Simulation summary

Calculations on a gallium–magnesium defect pair (GaIn–MgIn) in cubic In2O3 (charge 0, spin 1/2, on the In site with 6 O at a mean 2.18 Å and the In site with 6 O at a mean 2.19 Å, about C1 symmetry, nucleus: In with 6 O at 2.18 to 2.20 Å, 3.78 Å from the atom with the most spin) with r2SCAN on HSE06 geometries (remark: a lower, rearranged state exists; the isotropic part lacks core polarization) yield an A_iso(¹¹⁵In) of -35.6 MHz and an axial component of the ¹¹⁵In hyperfine tensor, (A∥ − a_iso)/2 of -0.78 MHz.